crystal & system & method & remark & base-10 logarithm of the uptake rate on W(110) relative to SiO$_{2}$ at 150 °C & base-10 logarithm of the uptake rate on W(110) relative to SiO$_{2}$ at 350 °C \\
\hline
bare W(110) vs. a-SiO$_{2}$ (4.1 OH/nm²) & initial uptake of HfCl4 after the inhibitor benzotriazole (100 Pa; a layer with a one-molecule gap in each cell wherever it stays), 10 Pa precursor partial pressure & transition-state theory on optB88-vdW//r2SCAN+rVV10 (no better than guessing on published processes) & r2SCAN+rVV10 missed its lab check on sticking probabilities; first steps on ideal surfaces, not a film's selectivity; one patch of a glass that a learned potential made; the slab has a lower form; this approach missed its lab check on selectivity; uptake on SiO2 may be too low; uptake on W(110) may be too high & 0.0 & 2.5 \\